According to r2SCAN+rVV10, strontium- and hafnium-codoped wurtzite AlN, with 4.17% and 4.17% of cation sites occupied, respectively (fully relaxed, single Al44Sr2Hf2N48 SQS) (remark: this method missed its lab check) has a thickness-mode electromechanical coupling coefficient kt² of 8.3 %. At the scalar-relativistic LDA level, an isolated pair of neutral Cr and I atoms (lowest electronic state found, classical scattering by the repulsive part of the potential, by centre-of-mass energy) (remark: not checked against measurements) shows an elastic momentum-transfer cross section Q_m at 100 eV of 4.61 Å², an elastic momentum-transfer cross section Q_m at 300 eV of 2.86 Å², an elastic momentum-transfer cross section Q_m at 1000 eV of 1.49 Å² and an elastic momentum-transfer cross section Q_m at 3000 eV of 0.775 Å². At the rev-vdW-DF2//r2SCAN+rVV10 level, the reaction O-H* + Ru(tmm)(CO)3 → O-Ru(CO)3(tmm·H)* (Ru(tmm)(CO)3 = tricarbonyl(trimethylenemethane)ruthenium) at a full inhibitor layer of tris(dimethylamino)(methyl)silane (bound by SiMe(NMe2)3 + H* → SiC5H15N2* + C2H7N; 1.4 per nm²) on amorphous SiO2 with 4.1 OH per nm² (1.45 nm² cell) (remark: not checked against measurements; from a constrained structure, not a true saddle; one patch of a glass that a learned potential made; the slab has a lower form) shows an apparent barrier (transition state vs. separated reactants) of 0.92 eV, an activation energy from the adsorbed state of 1.52 eV and a shift of the transition-state energy by the inhibitor, inhibited less uninhibited surface, each at its best site of 0.69 eV. According to r2SCAN+rVV10, Ca+Zr co-substituted AlN in the zinc blende structure (cation site fractions: Ca 8.33%, Zr 8.33%) (fully relaxed, single Al40Ca4Zr4N48 SQS) has an effective coordination number of Al of 4.0, an average length of bonds to Al of 1.904 Å, an effective coordination number of Zr of 4.0, an average length of bonds to Zr of 2.058 Å, an effective coordination number of Ca of 4.0 and an average length of bonds to Ca of 2.260 Å.